Calculated properties

With r²SCAN, we obtain for Ni5S8 (space group F-43m, no. 216) a perceptual lightness L* of 74, a color coordinate a* of 6, a CIELAB b* of -1 and a chroma C* of 6.
With r²SCAN, we obtain for YAgAl2 (space group Cmcm) a perceptual lightness L* of 80, a color coordinate a* of 0.00, a CIELAB b* of 3 and a chroma C* of 3.